Calculated properties

## cubic Ag7Rh (Fm-3m, no. 225)
r²SCAN results
energy of formation: 0.1 eV/atom

## Ti2NCl2 (P-3m1)
r²SCAN results
phonon-limited resistivity at 300 K: 33 μΩ cm